Calculated properties

Task: estimate the HSE06@PBE result for orthorhombic PtNa₂O₂ in Immm, #71.
Answer: calculated band gap 3.12 eV

Q: What does r²SCAN give for the orthorhombic AuLa(010) surface in Cmcm, #63 (d_slab = 5.7 Å)?
A: The work function is 2.64 eV.

Q: What does GGA-PBEsol give for a neutral Mn vacancy in SrMn2As2 in P-3m1 (30-atom cell) (remark: not the ground state)?
A: The density of states within about 0.4 eV of the Fermi level is 0.768 states/eV per atom, the spin polarisation near the Fermi level is -8.32 %, the net spin moment of the cell is 26.37 μB and the largest spin moment on one atom is 2.811 μB.

Q: What does MACE-MPA-0+D3(BJ) (machine-learned potential) give for HfTiSi2O8 in Immm?
A: The formation energy is -3.10 eV/atom.

Q: What does GGA-PBE give for the beta-Y₂Si₂O₇(110) surface in C2/m, #12 (d_slab = 10.7 Å)?
A: The calculated band gap is 4.32 eV.

Q: What does r²SCAN give for a neutral Vac_O center in B3 MgO (supercell size: 32 atoms, chemical potential limit: O-rich)?
A: The formation energy is 6.82 eV.

Q: What does GGA-PBEsol give for a F_O center (site 3 of 3) in rhombohedral ordered Mg₀.₈Zn₀.₂O in R-3m, #166 (site fraction 1/20)?
A: The substitution energy is 1.38 eV.

Task: estimate the WC result for the bcc K(110) surface (d_slab = 14.9 Å).
Answer: work function 2.37 eV
As measured, it has a work function of 2.39 eV (single crystal, (110) face).

Q: What does r²SCAN give for trigonal Ga₆PN₅ in P31m, #157?
A: The bulk modulus is 168 GPa.

Q: What does GGA-PBEsol give for the rhombohedral Al₂NP(10-10) surface in R-3m, #166 (d_slab = 3.6 Å)?
A: The mean distance to the nearest neighbour is 2.049 Å, the distance between the film's outermost nuclei is 3.473 Å and the shortest distance between two atoms is 1.751 Å.

Task: estimate the GGA-PBE result for a Ga_Zn center (site 4 of 5) in trigonal Zn₅MnO₆ in P3m1, #156 (6.67% Ga doping).
Answer: net spin moment of the cell 14.96 μB and largest spin moment on one atom 3.917 μB

Q: What does GGA-PBE give for the monoclinic Sc₂InBN₄(010) surface in Cm, #8 (d_slab = 8.6 Å) (remark: doubtful: the cells may differ in a second way, such as a distortion that only some of them made, so their differences needn't come from the stated change)?
A: The electron affinity is 2.57 eV.

Q: What does GGA-PBEsol give for the hexagonal InNbTiC(11-20) surface in P-6m2, #187 (d_slab = 4.7 Å) (remark: doubtful: it includes the strain energy of another functional's geometry)?
A: The surface energy is 2.37 J/m2.

Q: What does GGA-PBEsol give for cubic MnCs₂F₆ in Fm-3m, #225?
A: The largest spin moment on one atom is 2.690 μB.

Q: What does SCAN give for a 2D slab of trigonal HfSeTe in P3m1, #156 (layer count 5)?
A: The density of states at the Fermi level is 0.158 states/eV per atom.

Task: estimate the GGA-PBEsol result for the orthorhombic Ta₂O₅(110) surface in Cmmm, #65 (d_slab = 11.1 Å).
Answer: surface energy 0.70 J/m2

Q: What does TPSS give for In2Ga2AlSb3As2 in Cm (remark: doubtful: it includes the strain energy of another functional's geometry)?
A: The formation energy is -0.16 eV/atom.

Task: estimate the DFT-LDA result for a neutral Cᵢ center in tetragonal In₂Ca₄N in I4₁/amd, #141 (pure-element reservoirs, 28-atom supercell) (remark: doubtful: it includes the strain energy of another functional's geometry).
Answer: formation energy 2.35 eV

Task: estimate the EAM (force field) result for Ni2Cu3 in C2/m.
Answer: shear modulus (Hill average) 62.64 GPa, Young's modulus (Hill average) 165.6 GPa, Poisson's ratio (Hill average) 0.322, longitudinal speed of sound in a polycrystal 5.191 km/s, transverse speed of sound in a polycrystal 2.662 km/s and elastic Debye temperature 392.4 K

Q: What does r²SCAN give for a neutral Vac_P center in tetragonal BP in I-4m2, #119 (+1.6% biaxial strain in the (001) plane, 32-atom supercell)?
A: The net spin moment of the cell is 1 μB and the largest spin moment on one atom is 0.098 μB.

Task: estimate the GGA-PBEsol result for the tetragonal ordered Hf₀.₅Zr₀.₅N(110) surface in P4/mmm, #123 (d_slab = 6.8 Å).
Answer: density of states within about 0.2 eV of the Fermi level 0.351 states/eV per atom

Task: estimate the SevenNet-l3i5+D3(BJ) (machine-learned potential) result for a neutral P_As center (next to 1 Al and 3 Ga) in monoclinic ordered Ga₀.₂Al₀.₈P₀.₆As₀.₄ in Cm, #8 (pure-element reservoirs, 30-atom supercell).
Answer: formation energy -0.26 eV

Q: What does GGA-PBEsol give for the (001) surface of Pb3SeTe2 in Immm (13.4 Å film)?
A: The mean distance to the nearest neighbour is 3.010 Å, the distance between the film's outermost nuclei is 11.52 Å and the shortest distance between two atoms is 2.883 Å.

Q: What does GGA-PBEsol give for the TiSi2-type TiGe₂(100) surface (d_slab = 3.7 Å)?
A: The surface energy is 1.65 J/m2.

Q: What does GGA-PBE give for a neutral Vac_Ba center in cubic TaAlBa₂O₆ in Fm-3m, #225 (supercell size: 40 atoms) (remark: doubtful: the moment doesn't fit the electron count, so bands are partly filled on this k-mesh)?
A: The net spin moment of the cell is 0.657 μB and the largest spin moment on one atom is 0.027 μB.

Task: estimate the HSE result for a (001)-oriented film of WZnO₄ (thickness ≈ 7 Å).
Answer: calculated smallest direct gap 3.479 eV

Q: What does GGA-PBE give for the orthorhombic ordered Ge₀.₅Si₀.₅O₂(010) surface in P2₁2₁2, #18 (d_slab = 9.4 Å)?
A: The surface energy is 1.04 J/m2.

Q: What does PET-MAD-S 1.6 (machine-learned potential) give for the tetragonal AgZr₂(001) surface in I4/mmm, #139 (d_slab = 11.9 Å)?
A: The surface energy is 2.53 J/m2.

Q: What does GGA-PBE give for the (010) surface plane of baddeleyite (ZrO₂) (d_slab = 10.5 Å)?
A: The ionization energy is 3.65 eV.

Task: estimate the MACE-MPA-0 (machine-learned potential) result for monoclinic SnGeSb₂Te₅ in Cm, #8.
Answer: volume 33.7 Å³/atom

Task: estimate the MACE-MPA-0+D3(BJ) (machine-learned potential) result for the baddeleyite-type TiO₂(001) surface (d_slab = 5.0 Å) (remark: doubtful: the cells may differ in a second way, such as a distortion that only some of them made, so their differences needn't come from the stated change).
Answer: surface energy 0.87 J/m2
In experiments on TiO2 (rutile, P42/mnm), the mean surface energy is 2.2 J/m² (calorimetry).

Task: estimate the PET-OMAD-S (machine-learned potential) result for CuPt-ordered GaP₀.₅As₀.₅.
Answer: volume 21.4 Å³/atom